monoclinic gadolinium tungstate / DFT-r2SCAN / volumetric mass density: 7.45 g/cm^3 / formation energy with respect to competing phases: -14 meV atom⁻¹ / E_coh: 6.72 eV/atom [observed: density 7470 kg/m³]
Ag₈Cu₈Hg₇MnGe₈S₃₂ in I4̄ / DFT-HSE06 / computed band-gap energy: 1.11 eV
cotunnite hafnium(IV) oxide / the study of doping limits (r²SCAN, against HSE06's band edges) / n-type Fermi-level limit below E_C: -0.24 eV / p-type dopability limit above the valence band edge: 1.35 eV
HfPd₅Si in P4/mmm / DFT-r2SCAN / V/N: 15.5 Å3/atom
ordered Hf₁.₅Zr₀.₅N in Pm / DFT-r2SCAN / shear modulus of elasticity: 112 GPa / modulus of elasticity in tension: 281 GPa
Mg₂Ga₂Se₅ in P3̄m1 / DFT-r2SCAN / formation energy from the elements: -1.04 eV/atom
ZnWB₄C₁₆N₁₆ in P3̄m1 / r²SCAN+rVV10 (remark: the magnetic order is undecided) / net magnetic moment μ: 0.05 μB per atom
YbAu₃ in Pmmn / DFT-PBEsol / bulk modulus K: 110 GPa